First-principles data

[r²SCAN+D3(BJ)] AgAlO2 in I-42d, (110) surface, 7.0 Å film (remark: doubtful: it includes the strain energy of another functional's geometry): specific surface energy = 1.73 J m⁻²
[HSE06+D3(BJ)] WTiMo2S8 in Pmm2, neutral S vacancy (next to 2 Mo and 1 W), 24-atom cell: average DOS within approximately ±0.4 eV of the Fermi level = 0.201 states/eV per atom
[optB88-vdW] (110)-oriented tetragonal Zr4CN surface in I41md, 10.8-Å-thick slab: E_vac − EF = 3.15 eV
[hybrid DFT (HSE06)] TiNb2As in P1, neutral Nb-on-As antisite, 32-atom cell: average DOS within approximately ±0.4 eV of the Fermi level = 0.596 states/eV per atom